Calculated properties

rock-salt MgS [Fm-3m] by strained cells' levels (r2SCAN, without spin-orbit coupling) => deformation potential Ξ of the conduction band 2.8 eV
ordered Mg0.2Zn0.8S [P3m1] by strained cells' levels (r2SCAN, without spin-orbit coupling) => deformation potential Ξ of the conduction band 5.9 eV
SrLaO2Br [Cmcm] by strained cells' levels (r2SCAN, without spin-orbit coupling) => deformation potential Ξ of the conduction band 1.3 eV
ordered Mg0.75Zn0.25Te [I-42m], temperature: 600, bands: hse06, carriers: electrons, doping: 19 by strained cells' levels (r2SCAN, without spin-orbit coupling) => deformation potential Ξ of the conduction band 3.9 eV
ordered Mg0.25Hg0.25Cd0.5Se [I-42m] by strained cells' levels (r2SCAN, without spin-orbit coupling) => deformation potential Ξ of the conduction band 3.7 eV
ordered AgIn0.5Al0.5Se2 [I-4] by strained cells' levels (r2SCAN, without spin-orbit coupling) => deformation potential Ξ of the conduction band 4.5 eV
zinc-blende GaSb [F-43m] by strained cells' levels (r2SCAN, without spin-orbit coupling) => deformation potential Ξ of the conduction band 8.7 eV
ordered Hg0.25Zn0.75Se [Pmn21] by strained cells' levels (r2SCAN, without spin-orbit coupling) => deformation potential Ξ of the conduction band 5.8 eV
chalcopyrite-type ZnGeP2 by strained cells' levels (r2SCAN, without spin-orbit coupling) => deformation potential Ξ of the conduction band 2.4 eV
Sr3Ga2P4 [C2/c], temperature: 600, bands: hse06, carriers: electrons, doping: 19 by strained cells' levels (r2SCAN, without spin-orbit coupling) => deformation potential Ξ of the conduction band 2.1 eV
CuMg2GaSe4 [I-4], temperature: 600, bands: hse06, carriers: electrons, doping: 19 by strained cells' levels (r2SCAN, without spin-orbit coupling) => deformation potential Ξ of the conduction band 4.5 eV
LiAgGa2S4 [I-4] by strained cells' levels (r2SCAN, without spin-orbit coupling) => deformation potential Ξ of the conduction band 4.7 eV
kesterite Ag2ZnSnTe4 by strained cells' levels (r2SCAN, without spin-orbit coupling) => deformation potential Ξ of the conduction band 4.8 eV
PbLa2Te4 [C2/m] by strained cells' levels (r2SCAN, without spin-orbit coupling) => deformation potential Ξ of the conduction band 2.1 eV
GaOF [Pmn21] by strained cells' levels (r2SCAN, without spin-orbit coupling) => deformation potential Ξ of the conduction band 8.4 eV
β-Zr2N2S by strained cells' levels (r2SCAN, without spin-orbit coupling) => deformation potential Ξ of the conduction band 1.6 eV
Ag2CdSiTe4 [I-4] by strained cells' levels (r2SCAN, without spin-orbit coupling) => deformation potential Ξ of the conduction band 5.5 eV
Cu2HgSiTeS3 [Cm] by strained cells' levels (r2SCAN, without spin-orbit coupling) => deformation potential Ξ of the conduction band 4.2 eV
Mg2GaPN4 [Pmn21] by strained cells' levels (r2SCAN, without spin-orbit coupling) => deformation potential Ξ of the conduction band 5.3 eV
Li2Tl2GeTe4 [Fmm2] by strained cells' levels (r2SCAN, without spin-orbit coupling) => deformation potential Ξ of the conduction band 0.8 eV
chalcopyrite ZnSnP2 by strained cells' levels (r2SCAN, without spin-orbit coupling) => deformation potential Ξ of the conduction band 6.2 eV
MgHg2S3 [Imm2] by strained cells' levels (r2SCAN, without spin-orbit coupling) => deformation potential Ξ of the conduction band 3.6 eV
beta-GaSe [P63/mmc] by strained cells' levels (r2SCAN, without spin-orbit coupling) => deformation potential Ξ of the conduction band 3.1 eV
Sr2BiScO6 [P21/c] by strained cells' levels (r2SCAN, without spin-orbit coupling) => deformation potential Ξ of the conduction band 4.6 eV